Computed values

| formula | symmetry | theory | result |
|---|---|---|---|
| V2Ni5Ir2 | P-1 | r2SCAN meta-GGA | mean Bader basin volume V_Bader of V 9.2 Å³; mean Bader basin volume V_Bader of Ni 11.1 Å³; mean Bader basin volume V_Bader of Ir 16.7 Å³ |
| Al2Ca3Ge4 | C2/m | r2SCAN meta-GGA | 3d-projected local density of states at the Fermi level per eV per calcium atom 0.022; 3p-projected local density of states at the Fermi level per eV per aluminum atom 0.008; 4s-projected local density of states at the Fermi level per eV per germanium atom 0.003; 4p-projected local density of states at the Fermi level per eV per germanium atom 0.016 |